Computed values

Compound & Case & Method & Remark & Result \\
\hline
BH₂ coadsorbed with acac on Ru(0001) (acac preadsorbed at 2.5 nm⁻²) & 1.59 nm² cell, acac: acetylacetonate & optB88-vdW//rev-vdW-DF2 & the same calculation in rev-vdW-DF2 missed its lab check on clean surfaces & formation energy (reference species: BH₃(g), H₂(g)) -1.85 eV \\
low-density amorphous InGaZnO₄ (4.75 g/cm³) containing one interstitial N₂ molecule & averaged over sites adjacent to voids, EF at the CBM, relative to N₂ gas & HSE06 & a learned potential made the glass; not checked against measurements; without dispersion & formation energy at charge 0 -0.08 eV \\